First-principles data

Crystal & System & Method & Remark & ΔE_f(q = +1) with the Fermi energy at the VBM [eV] & ΔE_f(q = -1) with the Fermi energy at the VBM [eV] \\
\hline
10H-ZnS & point defect Cl_S, 2b position, (x, y, z) = (1/3, 2/3, 0.18), growth chemical potentials giving the defect its lowest E_form & r²SCAN with HSE06 band edges & further charges may be stable & -1.46 & 5.18 \\